Compound & Theory & Adhesion energy [meV Å⁻²] & Vertical distance between the layers [Å] & Interface dipole energy [eV] \\
\hline
MoSeS/In2Se3-tet bilayer & r²SCAN+rVV10 & 14.7 & 3.41 & 0.0565 \\
LaOCl/PtS2 bilayer & r²SCAN+rVV10 & 12.0 & 3.32 & -0.0901 \\